formula & symmetry & case & method & result \\
\hline
WVAs2Cl2 & #187 & pressurized to 6 GPa & vdW-DF-cx & electronic density of states near the Fermi level (within about 0.2 eV) 0.589 states/eV per atom \\
zinc-blende SiGe & #216 & - & SevenNet-l3i5 (machine-learned potential) & Vickers hardness H_V from an empirical formula 6.019 GPa; polycrystalline longitudinal elastic wave velocity v_l 5.881 km/s; v_t (polycrystal) 3.229 km/s; elastic-constant Debye temperature T_D 383.2 K \\